Computed values

Crystal & Method & Remark & log10(k$_f$/s⁻¹) at 200 °C, per site at unit coverages & log10(k$_f$/s⁻¹) at 300 °C, per site at unit coverages & log10(k$_f$/s⁻¹) at 400 °C, per site at unit coverages & log10 of the reverse reaction rate per site in s⁻¹ at unit coverages and 300 °C \\
\hline
conversion of surface-bound cyclo[CCHCH$_2$CH(O)CHCH] to cyclo[CCHCHCH(O)CHCH] by O adatoms, with OH* as co-product, on Ru(10$\bar{1}$5) & harmonic transition-state theory on rev-vdW-DF2 & this method missed its lab check on barriers & -3.5 & -0.6 & 1.5 & -2.7 \\